DFT results

We ran r²SCAN on CaFe4Sb12 skutterudite and found that its magnetization M is 0.00 μB per atom.

When zinc blende strontia is calculated with HSE, the computed bandgap energy is 3.87 eV. Measurements on SrO (phase not stated) find a band gap of 5.7 eV (indirect, approximate).

When WReTe2 in P-6 is calculated with r2SCAN+rVV10, from the Fermi surface, the mean plasma frequency is 1.07 eV.

We ran GGA-PBEsol on LaRuPO in P4/nmm and found that its thermal pressure coefficient at 300 K (PBEsol) is 2.29 MPa/K and its magnitude of the PBEsol isochoric thermal pressure coefficient γ_V at 300 K is 2.29 MPa/K.

When Hg3HfCl6 in P-1 is calculated with rev-vdW-DF2, the ρ is 6.14 g cm⁻³.

When Sr2BiVO6 in Cmc2_1 is calculated with r²SCAN, the hydrostatic piezoelectric charge coefficient is 4.8 pC/N, the minimum principal strain per unit electric field along the polar axis is 0.1 pC/N, the max. piezoelectric shear coefficient d_shear is 6.0 pC/N and the highest piezoelectric coupling k² for thickness-shear vibration is 1.1 %.

When In2GeSiO6 in P312 is calculated with HSE, the volume per atom is 14.0 A^3/atom.

We ran r2SCAN+rVV10 on Tl2I4O3 in P-1 and found that its volume per atom is 28.4 A^3/atom.